Calculations on Mn3Cr3Sn2O16 (Cm, #8) with HSE06 yield a calculated band gap of 2.12 eV. Calculations on BaAuSi (P-6m2, #187) with r2SCAN yield a colour CIELAB (L*) of 82, a colour CIELAB (a*) of -9, a colour CIELAB (b*) of 14 and a colour CIELAB (C*) of 16. Calculations on manganese selenate (MnSeO4) (Cmcm, #63) with r2SCAN+U yield a mean spins with what they induce (Mn) of 5 μB. With r2SCAN, we obtain for LaZr2Pd9 (P4/mmm) a mean Bader charge (La) of 1.44 e, a mean Bader charge (Zr) of 1.81 e and a mean Bader charge (Pd) of -0.56 e.